Calculated properties

2,2,6,6-tetramethyl-3,5-heptanedione (enol) adsorbed on dried amorphous SiO2, with strained, exposed Si and 1.4 free OH per nm², undissociated, 0.34 molecules/nm² by HSE06-D3//r²SCAN+rVV10 (remark: the same calculation in r2SCAN+rVV10 missed its lab check; one small patch, and a learned potential made the glass; the surface is metastable, as it has a lower form) => adsorption energy, defined as E(adsorbate/surface) − E(surface) − E(free adsorbate) -1.96 eV
layer of adsorbed OH on silicon-terminated TiSi2 (111) with the C54 structure (Strukturbericht), lateral cell area: 1.36 nm² by rev-vdW-DF2 => work function of the adsorbate-covered surface at 0.7 per nm² 4.51 eV, mean atoms-in-molecules (Bader) net charge per adsorbate at 0.7 per square nanometre -0.82 e
Si(100) (2×1) reconstructed surface with every dimer atom capped by one H, reaction PCl3 → PCl2* + Cl* (opening one of the surface's Si-Si bonds), slab cell with a surface area of 1.18 nm² by optB88-vdW//r²SCAN+rVV10 (remark: r2SCAN+rVV10 missed its lab check on barriers) => ΔE‡ (from the adsorbed state) 1.52 eV, apparent activation energy relative to the separated reactants 1.09 eV
solid C6H16F4N2Si (SMILES C[N+]1(C)CC[N+](C)(C)[Si-2]1(F)(F)(F)F), molecular crystal structure, sp. gr. P21, primitive cell containing 2 f.u. by rev-vdW-DF2 (remark: this method missed its lab check on differences between like compounds; melting and decomposition are ignored; this functional's sublimation energies depend on the pseudopotentials) => decimal logarithm of the saturated vapour pressure in Pa at 25 °C -6.0, decimal logarithm of the saturated vapour pressure in Pa at 150 °C 0.3, decimal logarithm of the saturated vapour pressure in Pa at 200 °C 1.8, decimal logarithm of the saturated vapour pressure in Pa at 250 °C 3.1, sublimation temperature T_sub at a vapour pressure of 1 mmHg 483 K
amorphous In-Ga-Zn-O (In:Ga:Zn = 5:1:6), Zn atom (bonded to 4 O; 3.00 Å from the defect) at interstitial H (charge -1; as H on metal; nearest metals Zn at 1.7 Å, In at 2.0 Å, In at 2.6 Å, Zn at 3.0 Å and Ga at 3.1 Å) by r2SCAN (remark: such values missed their lab check; a learned potential made the glass; usually not the lowest form at this charge) => ⁶⁷Zn quadrupolar coupling constant C_Q -17.2 MHz, EFG asymmetry parameter η 0.86
single O2 molecule in an interstitial position in amorphous InGaZnO4 cooled from the melt at 3 K/ps, site next to a void, relaxing at q = 0 to triplet O2 with no O–metal bonds by DD-PBE0 (remark: a learned potential made the glass; not checked against measurements, and a related check on crystals missed; one site in one model; includes a lasting rearrangement of the glass) => (0/2−) level's depth below the conduction band minimum 0.65 eV, (0/−) level's depth below the conduction band minimum 0.78 eV, (−/2−) level's depth below the conduction band minimum 0.53 eV
MoO2F2 on Mo(111) by RPBE//rev-vdW-DF2 (remark: the same calculation in rev-vdW-DF2 missed its lab check on binding energies) => harmonic free energy of adsorption at 10 Pa and 200 °C -2.41 eV, harmonic free energy of adsorption at 10 Pa and 300 °C -2.11 eV, harmonic free energy of adsorption at 10 Pa and 400 °C -1.82 eV
reaction Ta((CH3)3CNH)N* → Ta((CH3)3CN)N* + H* on N-terminated ε-TaN(10-11) by rev-vdW-DF2 (remark: the barrier may be too low, as DFT didn't follow the whole path) => TS N···H distance (bond cleavage) 1.41 angstrom, rigid-slab imaginary frequency at the first-order saddle point, given as a positive number 1143 1/cm, Q_ads^TS (Bader, net) -0.43 e, E_ZPE(TS) − E_ZPE(IS) -0.14 eV
the reaction CH3CCHC(CH3)O* → CH3CCH* + CH3CO* on Si-terminated CoSi2(111) by harmonic transition-state theory on RPBE//rev-vdW-DF2 => log10 k_fwd (s⁻¹) at 200 °C 5.9, log10 k_fwd (s⁻¹) at 300 °C 7.0, log10 k_fwd (s⁻¹) at 400 °C 7.8, log10 of the backward rate constant in site⁻¹ s⁻¹ at 300 °C and unit coverages 4.4
gaseous AlCl2⁻, anion of: aluminium dichloride by ωB97M-V//ωB97X-D3(BJ) => multiplicity of the most stable spin state 1
bare ruthenium(0001), reaction Ru(EtCp)(dmpd) → C14H19Ru* + H* (by C-H scission; Ru(EtCp)(dmpd) = (2,4-dimethylpentadienyl)(ethylcyclopentadienyl)ruthenium) at a full inhibitor layer of (dimethylamino)trimethylsilane (bound by SiMe3(NMe2) → SiC5H14N* + ½ H2; 1.9 per nm²), 1.57 nm² supercell, gas pressure 10 Pa by transition-state theory on r²SCAN+rVV10 (remark: not checked against measurements; the inhibitors move aside, over an unknown barrier; with estimated vibrations) => Arrhenius activation energy referenced to the adsorbed state at 250 °C 0.85 eV, log10 of the prefactor of the reaction from the adsorbed state in s⁻¹ at 250 °C 14.0, log10 of the first-order rate constant for reaction of the adsorbed species, in s⁻¹, at 250 °C 5.8, log10 of the back-reaction rate constant in s⁻¹ at 250 °C -0.1, log10 of the reactive uptake coefficient at 250 °C -7.5
freestanding (101)-oriented monoclinic Hf0.5Zr0.5O2 (P21/c) thin film with a thickness of 3 cation layers, alternately stacked hafnium and zirconium planes, uncoated by r²SCAN+rVV10 (remark: not checked against measurements; the film left that phase as it relaxed, and what it became depends on the search) => average bond length d_avg of O coordinated to 2 metal atoms at the surface with higher E_vac 1.95 angstrom, avg. O Bader charge (bound to 2 cations, higher-E_vac face) -1.21 e, average bond length d_avg of O coordinated to 3 metal atoms at the surface with higher E_vac 2.15 angstrom, avg. O Bader charge (bound to 3 cations, higher-E_vac face) -1.33 e, average bond length d_avg of O coordinated to 4 metal atoms at the surface with higher E_vac 2.23 angstrom, avg. O Bader charge (bound to 4 cations, higher-E_vac face) -1.38 e
ScSi (space group Cmcm), jump of one host Sc atom into a neighboring Sc vacancy, 3.49 Å jump with fractional vector -0.5, -0.22, -0.5 by RPBE (remark: not checked against measurements) => migration barrier 2.08 eV
K + Co system (two neutral atoms in free space), lowest state identified, spin-unrestricted SCF by scalar-relativistic r²SCAN => expectation value of S² at a separation of 0.5 Å 2.01, expectation value of S² at a separation of 0.6 Å 0.00, expectation value of S² at a separation of 0.7 Å 0.00, expectation value of S² at a separation of 0.8 Å 0.00, expectation value of S² at a separation of 0.9 Å 0.00, expectation value of S² at a separation of 1 Å 0.00
H3PO4 + SiH2(OSiH3)2 → P(O)(OH)2(OSiH2OSiH3) + SiH3(OH) (in water), solutes in molecular (undissociated) form, 1 M in pure water, implicit solvation only by ωB97M-V/C-PCM//B3LYP-D4 (remark: checked against only a few measurements) => reaction Gibbs energy Δ_rG at 25 °C 13.8 kJ mol⁻¹
cubic boron nitride, W_i by r²SCAN with HSE06 band edges (remark: a lower state may be missing; not converged with the cell's size; such peaks were too low in GaN) => peak emission energy E_em for electron capture at charge +1 (if radiative) 2.66 eV
beta-silicon nitride, C_i, lowest formation energy configuration for each q by HSE06 (remark: the supercell may bias an open shell's anisotropy; not checked against measurements) => strain derivative of the formation energy in charge state 0 under tensile biaxial strain in the (001) plane -125 meV/%, dE_f/dε for uniaxial stress ∥ [100] (ε > 0 in tension, q = 0, min. over orientations) -88 meV/%, dE_f/dε for uniaxial stress ∥ [100] (ε > 0 in tension, q = 0, max. over orientations) 18 meV/%
second intermediate in the aqueous cleavage of the Si-O bond of Si(OH)3-OSi(OH)3 (a cluster model of SiO2) by HF with H3O⁺, 3 further explicit waters, etchant at 1 mol/L, its parts already together, associative path; at this point: adduct by ωB97M-V/SMD//B3LYP-D4 => Si(central)–O(leaving) Wiberg index 0.56, net atomic charge of the silicon centre from intrinsic atomic orbitals 1.94 e, IAO partial charge of the leaving oxygen atom -1.04 e, new-bond Si–F Wiberg index 0.49
bare copper(111), full inhibitor layer of butanethiol (bound by BuSH → C4H9S* + ½ H2), grafting density 6.1 molecules/nm², 1.48 nm² simulation cell by rev-vdW-DF2//r²SCAN+rVV10 (remark: r2SCAN+rVV10 missed its lab check on layers' densities and losses) => mean ΔE_rxn per molecule -1.26 eV, energy change on re-adsorption of the most loosely bound inhibitor molecule -1.42 eV
amorphous In2O3, O atom (bonded to 4 In; 3.25 Å from the defect) at an O vacancy (charge 0; the missing O was bonded to 3 In; nearest metals In at 1.8 Å, In at 1.8 Å, In at 2.5 Å, In at 3.4 Å and In at 3.7 Å) by r2SCAN (remark: not checked against measurements; a learned potential made the glass; with the core hole its sign may differ) => O 1s binding energy shift without final-state effects, relative to the O average in the defect-free film 0.14 eV, initial-state contribution to the O 1s binding energy shift, referenced to the same atom with no defect present 0.04 eV
t-phase Hf0.5Zr0.5O2 (P42/nmc) with 6.25% Ga (cation-site basis) and 1.56% compensating O vacancies (O-site basis), coherent with the (001) plane of the polar phase at -1% biaxial strain, in its own most stable orientation, one SQS supercell (Hf15Zr15Ga2O63) by PBEsol (remark: the same calculation in r2SCAN+rVV10 missed its lab check; linear only in small fields) => mean static relative permittivity at constant strain 48.0, static ε^S_33 in the film frame, with the fourfold axis in the film plane 65.9, minimum principal value of the static relative permittivity tensor at fixed strain 19.5, median principal value of the static relative permittivity tensor, constant strain 58.3, highest principal static relative permittivity at constant strain 66.2
reaction Al(C2H5)2(EtCp)* → Al(C2H5)(EtCp)* + C2H5* on Al-terminated RuAl(100) by rev-vdW-DF2 (remark: this method missed its lab check) => energy barrier for the surface reaction from the adsorbed initial state 0.75 eV, E_TS − E(gas-phase reactant) -1.03 eV
the transition state of the gas-phase ligand exchange Si(OCH3)4 + SiH2Cl2 → SiCl(OCH3)3 + SiH2ClOCH3, singlet path by ωB97X-D3(BJ) => d(Si–O) of the forming bond 1.71 angstrom, Mayer's bond order for the nascent silicon-oxygen bond 0.85
Cl atom transfer from adsorbed Al(CH3)ClI to the Al-terminated Al3Ta(110) surface, leaving Al(CH3)I* by optB88-vdW//rev-vdW-DF2 (remark: this method puts whole depositions too far uphill) => reaction energy with each species adsorbed separately 0.45 eV
ordered In0.75Al0.25As (space group P-43m), Cr_i, ordered alloy by HSE06 (remark: a lower state may be missing; a further charge may be stable; this method missed its lab check) => lowest thermodynamically stable charge state 0.00 e
fluorinated anatase TiO2(001), with 4.7 terminal F per nm², etch step HF(g) → F (on 1 Ti) + H (on 1 O) (HF splitting its H-F bond, starting over Ti and O), A = 1.28 nm² per surface cell by transition-state theory on RPBE//r²SCAN+rVV10 (remark: not checked against measurements) => lg(r/s⁻¹) per free surface site at 250 °C, starting from the gas at a pressure of 1 Torr -0.4, lg(r/s⁻¹) per free surface site at 600 °C, starting from the gas at a pressure of 1 Torr 1.0
diamond (carbon), Fe_C, M_tot = 0 μ_B at q = 0, M_tot = 1 μ_B at q = -1 by r2SCAN (remark: such energies were too low in their lab check) => vertical emission energy for radiative electron capture at charge state 0 0.54 eV, vertical photoionisation energy for electron release from charge state -1 0.97 eV, E_em for hole capture at q = -1 (vertical, if radiative) 3.39 eV, E_opt (vertical), hole photoionization to the valence band from charge 0 3.82 eV
free-standing (111) slab of polar orthorhombic (Pca21) ZrO2 with 5 cation layers, c-axis polarization, NH-for-O substitution on both sides of the slab (4 per side, cell area 46 Å²) by LDA on r²SCAN+rVV10 geometries (remark: not checked against measurements) => parent bulk phase energy with the monoclinic (P21/c) bulk set to zero 40.1 meV per cation
Al3Sc (scandium trialuminide) (space group Pm-3m), freestanding nanowire (growth direction [100], diameter 1.3 nm), 32 atoms/cell, cell formula Al24Sc8 by r2SCAN => fractional coordination loss 1 − ⟨Z⟩/Z_bulk of the ideal cut (neighbors within 3.47 Å) 22 %, fraction of undercoordinated atoms in the ideal bulk-cut structure 62 %
a-Al2O3/a-In3GaZn2O8 interface with a nearby oxygen vacancy, 6.7 Å from interface 2 in a-In3GaZn2O8, coordinated by 4 In by HSE06 (remark: one site in one model; one charge is only metastable; the glass itself may hold the carrier; the defect moves or rebonds away from this site; not converged with the cell's size; a lower structure may be missing; this method missed its lab check) => trap energy E_T − E_V for the +2/0 transition, with respect to the a-In3GaZn2O8 valence band 2.86 eV, thermodynamic transition level (+2/0), energy below the conduction band minimum of amorphous In3GaZn2O8 -0.60 eV, trap energy E_T − E_V for the +2/0 transition, with respect to the a-Al2O3 valence band 3.33 eV, thermodynamic transition level (+2/0), energy below the conduction band minimum of amorphous Al2O3 2.11 eV
gas-phase reaction AuMe3(thf) → AuMe3 + THF, thf: tetrahydrofuran by CCSD(T)//PBE0-D3(BJ) => enthalpy of bond dissociation at 298 K 81.5 kJ mol⁻¹
a-Al2O3/a-InGaZn4O7 interface with a nearby oxygen vacancy, 2.6 Å into the amorphous InGaZn4O7 from interface 2, total charge 0, reaction: the O vacancy + H2 → 2 H on its cations by HISS + transition-state theory with a kT/h prefactor (remark: one path at one site in one model; the start differs between HSE06 and r2SCAN; not checked against measurements) => log10(k_forward [s⁻¹]), ZPE included, at 125 °C -2.6, log10(k_forward [s⁻¹]), ZPE included, at 400 °C 4.0